DFT results

When the (11-20) surface of VWAl (P3m1) (10.8 Å film) is calculated with r2SCAN, the D(E) averaged from about 0.2 eV below to about 0.2 eV above E_F is 0.759 states/eV per atom. When monoclinic Hg3S2Se (Cm) is calculated with vdW-DF3-opt2, the calculated energy of the lowest unoccupied state relative to the highest occupied state is 0.000 eV. When L12 Ni3Ge (Pm-3m) is calculated with PBEsol+DMFT, the largest long-lived d-shell local moment in the paramagnetic state is 0.080 Bohr magnetons and the largest instantaneous d-shell magnetic moment is 1.004 Bohr magnetons. When monoclinic MoMn2Si (C2/m) is calculated with LDA, the D(E) averaged from about 0.4 eV below to about 0.4 eV above E_F is 0.630 states/eV per atom. We ran PBEsol on Bi substituting for Sn in orthorhombic ScAgSnS4 (Imma) (1 in 4) (remark: doubtful) and found that its total magnetization of the cell is 0.178 Bohr magnetons and its maximum spin magnetic moment on a single atom is 0.019 Bohr magnetons. When the rhombohedral LaHfAs2(11-20) surface (R-3m) (10.0 Å film) is calculated with r2SCAN, the work function is 3.26 eV. We ran PBEsol on tetragonal BeIn2SiN4 (I-42m) and found that its electron effective mass is 0.19 mₑ. We ran MACE-MPA-0 (machine-learned potential) on MgRuNiGa (F-43m) and found that its lowest Γ-point phonon frequency excluding acoustic modes (imaginary reported as negative) is 164.1 cm^-1. When the (10-10) surface of FePt2 (P-62m) (12.7 Å film) is calculated with PBEsol, the work function is 5.21 eV. When Cd substituting for In in hexagonal LaPd3In2 (P63/mmc) (6.25% Cd) is calculated with BEEF-vdW, the D(E) averaged from about 0.4 eV below to about 0.4 eV above E_F is 0.530 states/eV per atom. When a (100)-oriented slab of Na3H2I (about 9 Å thick (on the ordered crystal's own axes), with K for the outermost Na) is calculated with HSE06, the calculated band-gap energy is 3.91 eV. When tetragonal RhAg3Zn4 (P4/mmm) is calculated with r2SCAN, the D(E) averaged from about 0.2 eV below to about 0.2 eV above E_F is 0.245 states/eV per atom. We ran PBEsol on monoclinic Ni3CoPt2 (Pm) and found that its E_f is -0.04 eV atom⁻¹. When trigonal CaBiSbO6 (P312) is calculated with HSE06, the hole conductivity effective mass (directional harmonic mean) is 3.910 mₑ and the ΔE_mix vs. P-31m CaBi2O6 and P-31m CaSb2O6 is 4.376 meV/atom. When the (100) surface of Ca2Cu2Ga (C2/c) (13.7 Å film) is calculated with HSE06, the work function is 2.48 eV. We ran GAM on Ag substituting for Ta in C15 TaCr2 (1 in 8) and found that its energy of substitution is 2.89 eV. We ran PBEsol on the rhombohedral Ba2Pd6SiAs(10-10) surface (R-3m) (7.7 Å film) and found that its ionization potential (IP) is 3.68 eV. When the tetragonal AuCuIn(100) surface (I4mm) (8.5 Å film) is calculated with HSE06 (remark: doubtful: it includes the strain energy of another functional's geometry), the surface energy σ is 0.89 J/m^2. We ran HISS on a (100)-oriented slab of YAl3O6 (about 10 Å thick (on the ordered crystal's own axes), with In for the outermost Al) (remark: doubtful: the cells may differ in a second way, such as a distortion that only some of them made, so their differences needn't come from the stated change) and found that its ionization potential (IP) is 6.06 eV. When the orthorhombic MnRhP(001) surface (Pnma) (14.0 Å film) is calculated with PBEsol, the work function is 4.44 eV. We ran PBEsol on the orthorhombic BaIrP(110) surface (Cmce) (9.1 Å film) and found that its surface energy σ is 0.95 J/m^2. When hexagonal GdPdCd (P-62m) is calculated with BEEF-vdW (remark: doubtful: the average over energy may be far from the value at the Fermi level itself, and can even change the other way), the D(E) averaged from about 0.4 eV below to about 0.4 eV above E_F is 1.269 states/eV per atom and the spin polarisation in the vicinity of the Fermi level is -45.95 %. When orthorhombic MnPt5Ni6 (Cmmm) is calculated with PBEsol, the magnetic moment is 0.62 μB per atom. When the (10-11) surface of Ca2PbBr6 (P-31m) (9.0 Å film) is calculated with r2SCAN, the conduction band minimum below the vacuum level is 3.16 eV.